Calculated properties

| Crystal | Space group | System | Functional | Remark | Residual resistivity in the dilute limit [μΩ cm per at.%] |
|---|---|---|---|---|---|
| CoSi2 | Fm-3m | Si-site Ru (RuSi) | PBEsol + defect scattering theory | not checked against measurements | 22.8 |